DFT results

Formula, Space group, System, Theory, Remark, Result
alpha-GaN, -, "defect pair of Cd replacing Ga and Cd replacing Ga (Cd_{Ga}–Cd_{Ga}), charge -1, spin 1/2, about Cs symmetry, nucleus: N with 3 Ga at 1.90 to 1.92 Å and 1 Cd at 2.17 Å, 3.32 Å from the atom with the most spin", PBEsol on HSE06 geometries, "the sign means little, as η is near 1", ¹⁴N nuclear quadrupole coupling constant 0.26 MHz
cubic BN, "F-43m, No. 216", "defect pair of C replacing N and a B monovacancy (C_{N}–V_{B}), charge -1, spin 1/2, about Cs symmetry, nucleus: N with 3 B at 1.50 to 1.52 Å, with the most spin, mean of 2 alike", r²SCAN on HSE06 geometries, -, ¹⁴N nuclear quadrupole coupling constant 0.77 MHz; atomic spin population (Voronoi partitioning) 0.416 electrons
wurtzite AlN, "P6_3mc, No. 186", "defect pair of Mg replacing Al and Mg replacing Al (Mg_{Al}–Mg_{Al}), charge -1, spin 1/2, about Cs symmetry, nucleus: N with 3 Al at 1.84 to 1.87 Å and 1 Mg at 2.01 Å, 3.23 Å from the atom with the most spin, mean of 2 alike", r²SCAN on HSE06 geometries, -, ¹⁴N nuclear quadrupole coupling constant -0.43 MHz; atomic spin population (Voronoi partitioning) 0.048 electrons